Simulation summary

At the DFT (PBEsol) level, Ga2Au [C2/c, No. 15] (at the lattice parameters of AuSn2) shows a density of states within about 0.2 eV of the Fermi energy of 0.425 states/eV per atom, a Drude plasma energy ħω_p averaged over directions of 6.362 eV and a ρ × λ (directional average) of 12.58 10⁻¹⁶ Ω m². According to r2SCAN meta-GGA, YCo2Ge2 [I4/mmm] (-3% biaxial strain in the (001) plane) has a lowest zone-center optical phonon frequency (negative if imaginary) of 151.3 cm^-1. According to PET-MAD-S 1.6 (machine-learned potential), Mo10NbTa [C2/m, No. 12] has a G_Hill of 91.50 GPa, a Hill-averaged Young's modulus of 234.0 GPa, a Γ-point frequency of the computational cell's topmost phonon branch of 231.6 cm^-1, a mixing energy relative to NbMo5 and TaMo5 in the Cmmm structure of -0.708 meV atom⁻¹, a VRH Poisson's ratio of 0.279 and a polycrystalline longitudinal sound velocity of 5.298 km s⁻¹. According to HSE03, MgHgZn2Se4 [P3m1] has an atomic volume of 25.6 Å³/atom. At the HSE06 hybrid DFT level, MgBe2ZnS4 [P-42m] (+2% biaxial strain in the (001) plane, other dimensions held) shows a calculated energy gap of 4.26 eV. At the DFT (PBEsol) level, Na4CsH5 [C2/m, No. 12] shows a static dielectric constant ε0 of 10.9. At the PET-OMAD-S (machine-learned potential) level, TaV2TiC4 [Pmm2, No. 25] shows an atomic volume of 9.6 Å³/atom. At the DFT (PBEsol) level, Cr2V4N3 [C2, No. 5] (at the lattice parameters of Nb2V4N3) shows a mean nearest-neighbor separation of 2.005 angstrom and a mean Cr-site bond distance (CN = 3) of 2.036 angstrom. At the HSE06 hybrid DFT level, ZnY2Mg [P4/mmm, No. 123] shows a density of states within about 0.2 eV of the Fermi energy of 0.695 states/eV per atom, a mean magnitude of the group velocity on the Fermi surface of 3.423 10⁵ m/s, a G_Hill of 22.37 GPa, a Hill-averaged Young's modulus of 58.30 GPa, a C11 of 70.66 GPa and a C12 of 32.38 GPa. According to SevenNet-l3i5 (machine-learned potential), NiTaTi [Fmmm, No. 69] (remark: without LO-TO splitting) has a highest-frequency Γ mode without LO–TO splitting of 308 cm^-1. According to HSE06 hybrid DFT, ScIrSi3 [I4mm] has a bulk modulus B of 145 GPa. At the DFT-LDA level, SnCs2Br2Cl2I2 [Fmmm, No. 69] shows a formation energy of -1.54 eV/atom. According to r2SCAN+D3(BJ)-ATM, YFrO2 [P6_3/mmc, No. 194] has a harmonic mean of the directional hole effective masses of 0.911 m_e. According to DFT (PBEsol), FeHfF6 [R-3m] (remark: without LO-TO splitting) has a highest-frequency Γ mode without LO–TO splitting of 640 cm^-1. At the r2SCAN+D3(BJ)-ATM level, Al2MgSe4 [I-42m, No. 121] shows a lowest zone-center optical phonon frequency (negative if imaginary) of 93.73 cm^-1, a mean high-frequency relative permittivity of 4.997, a mean long-wavelength refractive index of 2.236 and a Δn (ne − no) of -0.074. According to r2SCAN meta-GGA, GaInPAs [P3m1, No. 156] (under biaxial strain of -0.8% in the (10-10) plane) (remark: without LO-TO splitting) has a highest-frequency Γ mode without LO–TO splitting of 369 cm^-1.